Computed values

| Compound | Symmetry | Case | Method | Remark | Result |
|---|---|---|---|---|---|
| MnP-type NiSi | Pnma | As migration by the vacancy mechanism, path: the lowest for long-range travel along one line, on Si's site, paired with a vacancy of Si | DFT (PBEsol) | not checked against measurements | lowest principal value of the saddle's elastic dipole less the ground state's orientation average (positive if it expands the crystal) 1.4 eV; middle principal value of the saddle's elastic dipole less the ground state's orientation average (positive if it expands the crystal) 5.5 eV; highest principal value of the saddle's elastic dipole less the ground state's orientation average (positive if it expands the crystal) 9.8 eV |
| regular In-O bond near the a-HfO2/a-InGaZn4O7 interface | - | 0.7 Å into the amorphous InGaZn4O7 from interface 2, total charge 0, reaction: In-O + H2 → In-H + H-O | r²SCAN+rVV10 | one path at one site in one model; not checked against measurements | energy of the initial state relative to the neutral site alone and H2 in the gas -0.02 eV; energy of the transition state relative to the neutral site alone and H2 in the gas 1.43 eV; energy of the final state relative to the neutral site alone and H2 in the gas 0.14 eV |
| gas-phase dissociative ionization e⁻ + WCl5(SMe2) → WCl4(SMe2) + Cl⁺ + 2 e⁻ | - | - | B2GP-PLYP-D3(BJ)//ωB97X-D3(BJ) | not checked against measurements | thermochemical threshold energy at 0 K 15.64 eV |
| aqueous cleavage of the Si-N bond of SiF2-NH in the ring SiF2NH(SiH2NH)2 (a cluster model of silicon nitride) by F⁻ | - | associative pathway, 3 additional explicit waters, etchant concentration 1 mol/L | r²SCAN-D4/SMD//B3LYP-D4 | this method missed its lab check | Gibbs energy of the reactant complex relative to the separated reactants (25 °C) 23.5 kJ/mol; Gibbs energy of the first transition state relative to the separated reactants (Si-O forms and H transfer, 25 °C) 70.5 kJ/mol; Gibbs energy of the first intermediate relative to the separated reactants (adduct, 25 °C) 27.5 kJ/mol; Gibbs energy of the second transition state relative to the separated reactants (2 H transfers, 25 °C) 40.3 kJ/mol; Gibbs energy of the second intermediate relative to the separated reactants (adduct, 25 °C) 1.1 kJ/mol; Gibbs energy of the third transition state relative to the separated reactants (Si-F forms, 25 °C) 44.3 kJ/mol |
| film of SiO2 on (001) Si0.75Ge0.25 fully strained to Si | - | Si atom (bonded to 1 H at 1.54 Å and 3 Si at 2.35 to 2.37 Å; bonded to the added H; 1.5 Å into the Si0.75Ge0.25 from the interface) at interstitial H (charge -1; 0.5 Å into the Si0.75Ge0.25 from the interface) in a stack | HSE06 ΔSCF | atoms' shifts narrowly missed their lab check; one small model of the interface; the alloy is an ordered stand-in; the frozen core made Si's shifts 12% too large in test molecules | core-level Si 2p binding-energy shift (relative to the mean line inside the Si0.75Ge0.25 without the defect) -0.49 eV |
| 4H-SiC (P63mc) at a substitutional N doping level of 3.8×10²⁰/cm³ (0.781% of C lattice sites) | - | periodically repeated neutral dopants, h site coordinated by 4 Si, r2SCAN lattice constants of the pristine host, site symmetry 3m, no SOC | LAK on r²SCAN geometries | not checked against measurements; another form is close in energy, and other methods may prefer it | Fermi level above the conduction band edge (undoped host with as many electrons in rigid bands) 0.207 eV; density of states at the Fermi level (undoped host with as many electrons in rigid bands) 4e+21 per eV per cm³ |
| the Al vacancy on Al/Lu-terminated C15 Al2Lu(110) | - | ideal cut, lowest-energy termination | RPBE | the same calculation in r2SCAN missed its lab check on pure metals' adatoms; its lowest form is Al vacancy plus Al on Lu's site plus Lu on Al's site; a lower path may exist; this ideal face wouldn't be stable in equilibrium | migration barrier (across [-110]) 2.09 eV; activation energy of diffusion, formation plus migration (across [-110], stoichiometric crystal at 300 °C) 2.78 eV; migration barrier counted from the lowest metastable state on its path (across [-110]) 2.01 eV |
| H-terminated Si(100)-(2×1), one H per surface dimer atom | - | reaction Hf(NEtMe)4 → Hf(NEtMe)3* + NEtMe* (opening one of the surface's Si-Si bonds; Hf(NEtMe)4 = tetrakis(ethylmethylamido)hafnium), 10 Pa gas pressure, 1.18 nm² cell | transition-state theory on ωB97M-V//r²SCAN+rVV10 | r2SCAN+rVV10 missed its lab check on sticking probabilities; crowded by its periodic images; with estimated vibrations | log10 of the rate constant of the reaction from the adsorbed state in s⁻¹ (250 °C) 0.2 |